First-principles data

DFT (r2SCAN) gives Mo5SiP2 (Immm) an avg. Bader vol. (Mo) of 14.4 Å^3, an avg. Bader vol. (Si) of 15.9 Å^3 and an avg. Bader vol. (P) of 14.8 Å^3.